When RbMgScCl6 (P-31c) is calculated with r²SCAN+rVV10, the electric field gradient V_zz at Rb is -2.86 ×10²¹ V/m², the electric field gradient asymmetry η at the rubidium nucleus is 0.00, the absolute value of the nuclear quadrupole coupling constant of rubidium is 9.24 MHz, the highest nuclear quadrupole resonance frequency of rubidium is 4.62 MHz, the electric field gradient V_zz at Mg is -0.03 ×10²¹ V/m² and the electric field gradient asymmetry η at the magnesium nucleus is 0.00.